6-layer stack of MoS2 in AbA BcB CaC AbA CaC AbA stacking, sites lettered from the bottom, anions in capitals; HSE06 on r2SCAN+rVV10 geometries (remark: not checked against measurements); share of the conduction band minimum on layer 5 from the bottom 0.00 %; share of the conduction band minimum on layer 6 from the bottom 0.00 %